DFT results

- Cu2HgSiSe4 (I-4): PET-OMat-S (machine-learned potential) elastic constant C44 31.18 GPa